Calculated properties

r²SCAN predicts that Y6PSe5 (C2/m) has an yttrium 4d density of states at the Fermi energy per eV per yttrium atom of 0.67, a phosphorus 3p density of states at the Fermi energy per eV per phosphorus atom of 0.036 and a selenium 4p density of states at the Fermi energy per eV per selenium atom of 0.062.
r²SCAN predicts that Lu7Pd2Te2 (Imm2) has a lutetium 5d density of states at the Fermi energy per eV per lutetium atom of 1.00, a lutetium 4f density of states at the Fermi energy per eV per lutetium atom of 0.002, a palladium 4d density of states at the Fermi energy per eV per palladium atom of 0.13, a tellurium 5s density of states at the Fermi energy per eV per tellurium atom of 0.009 and a tellurium 5p density of states at the Fermi energy per eV per tellurium atom of 0.049.
r²SCAN predicts that BiPd6Sb2 (P-62m) has a palladium 4d density of states at the Fermi energy per eV per palladium atom of 0.42, a bismuth 6s density of states at the Fermi energy per eV per bismuth atom of 0.12, a bismuth 6p density of states at the Fermi energy per eV per bismuth atom of 0.69, an antimony 5s density of states at the Fermi energy per eV per antimony atom of 0.17 and an antimony 5p density of states at the Fermi energy per eV per antimony atom of 0.61.
r²SCAN predicts that Ge2PtSr (Cmcm) has a strontium 4d density of states at the Fermi energy per eV per strontium atom of 0.35, a platinum 5d density of states at the Fermi energy per eV per platinum atom of 0.32, a germanium 4s density of states at the Fermi energy per eV per germanium atom of 0.070 and a germanium 4p density of states at the Fermi energy per eV per germanium atom of 0.39.
r²SCAN gives MgCu2Si (Cmcm) a copper 3d density of states at the Fermi energy per eV per copper atom of 0.12 and a silicon 3p density of states at the Fermi energy per eV per silicon atom of 0.45.
r²SCAN predicts that AlBa3InSn2 (Imm2) has a barium 5d density of states at the Fermi energy per eV per barium atom of 0.49, an indium 5s density of states at the Fermi energy per eV per indium atom of 0.041, an indium 5p density of states at the Fermi energy per eV per indium atom of 0.26, an aluminum 3p density of states at the Fermi energy per eV per aluminum atom of 0.26, a tin 5s density of states at the Fermi energy per eV per tin atom of 0.006 and a tin 5p density of states at the Fermi energy per eV per tin atom of 0.16.
r²SCAN gives GaMg3Sn2 (C2/c) a gallium 4s density of states at the Fermi energy per eV per gallium atom of 0.11, a gallium 4p density of states at the Fermi energy per eV per gallium atom of 0.45, a tin 5s density of states at the Fermi energy per eV per tin atom of 0.073 and a tin 5p density of states at the Fermi energy per eV per tin atom of 0.48.
r²SCAN gives MnRuRhAl (F-43m) a manganese 3d density of states at the Fermi energy per eV per manganese atom of 0.45, a ruthenium 4d density of states at the Fermi energy per eV per ruthenium atom of 0.77, a rhodium 4d density of states at the Fermi energy per eV per rhodium atom of 0.43 and an aluminum 3p density of states at the Fermi energy per eV per aluminum atom of 0.11.
r²SCAN gives LaMg4Si2 (P4_2/mnm) a lanthanum 5d density of states at the Fermi energy per eV per lanthanum atom of 0.91, a lanthanum 4f density of states at the Fermi energy per eV per lanthanum atom of 0.088 and a silicon 3p density of states at the Fermi energy per eV per silicon atom of 0.19.
r²SCAN predicts that YScMg (P4/nmm) has an yttrium 4d density of states at the Fermi energy per eV per yttrium atom of 0.87 and a scandium 3d density of states at the Fermi energy per eV per scandium atom of 0.65.
r²SCAN gives La2PdO5 (I4/m) a lanthanum 5d density of states at the Fermi energy per eV per lanthanum atom of 0.064, a lanthanum 4f density of states at the Fermi energy per eV per lanthanum atom of 0.020, a palladium 4d density of states at the Fermi energy per eV per palladium atom of 1.00 and an oxygen 2p density of states at the Fermi energy per eV per oxygen atom of 0.29.
r²SCAN gives CoGeNd (P4/nmm) a neodymium 5d density of states at the Fermi energy per eV per neodymium atom of 0.37, a cobalt 3d density of states at the Fermi energy per eV per cobalt atom of 0.49, a germanium 4s density of states at the Fermi energy per eV per germanium atom of 0.006 and a germanium 4p density of states at the Fermi energy per eV per germanium atom of 0.18.
r²SCAN predicts that LaPdZn3 (Cmcm) has a lanthanum 5d density of states at the Fermi energy per eV per lanthanum atom of 0.49, a lanthanum 4f density of states at the Fermi energy per eV per lanthanum atom of 0.067, a palladium 4d density of states at the Fermi energy per eV per palladium atom of 0.077 and a zinc 3d density of states at the Fermi energy per eV per zinc atom of 0.005.
r²SCAN+rVV10 predicts that BiSb2Y3 (P-3m1) has an yttrium 4d density of states at the Fermi energy per eV per yttrium atom of 0.14, a bismuth 6s density of states at the Fermi energy per eV per bismuth atom of 0.00, a bismuth 6p density of states at the Fermi energy per eV per bismuth atom of 0.098, an antimony 5s density of states at the Fermi energy per eV per antimony atom of 0.00 and an antimony 5p density of states at the Fermi energy per eV per antimony atom of 0.076.
r²SCAN predicts that Au2Pd8Rh (C2/m) has a rhodium 4d density of states at the Fermi energy per eV per rhodium atom of 1.78, a palladium 4d density of states at the Fermi energy per eV per palladium atom of 1.00 and a gold 5d density of states at the Fermi energy per eV per gold atom of 0.33.
r²SCAN+rVV10 gives Rb3Na2US6 (C2/m) a uranium 6d density of states at the Fermi energy per eV per uranium atom of 0.012, a uranium 5f density of states at the Fermi energy per eV per uranium atom of 0.053 and a sulfur 3p density of states at the Fermi energy per eV per sulfur atom of 1.53.